First-principles data

underdense amorphous InGaZnO$_{4}$ of density 4.75 g/cm³, O atom (bonded to 2 In and 1 Ga; 3.30 Å from the defect) at an O vacancy (charge +2; the missing O was bonded to 3 In; nearest metals In at 2.4 Å, In at 2.6 Å, In at 2.9 Å, Zn at 3.1 Å and In at 4.0 Å) | HSE06 on r2SCAN geometries (remark: such values missed their lab check; a learned potential made the glass) | ¹⁷O quadrupolar coupling constant C_Q 5.72 MHz